amorphous InGaZnO4 of low density (5.53 g/cm³), O atom (of a hydroxyl; neighbours Ga at 1.93 Å (which has 4 O), In at 2.22 Å (5 O); H at 0.974 Å; 0.97 Å from the defect) at interstitial H (charge -1; as a hydroxyl; nearest metals In at 2.6 Å, Ga at 2.6 Å, Ga at 3.1 Å, In at 3.3 Å and Ga at 3.4 Å); LAK on r2SCAN geometries (remark: such values missed their lab check; a learned potential made the glass; metals trap two of the electrons, and in HSE06 such forms are almost never as stable as charge +1; the sign means little, as η is near 1); ¹⁷O quadrupolar coupling constant C_Q 6.73 MHz; asymmetry parameter η of the electric field gradient tensor 0.91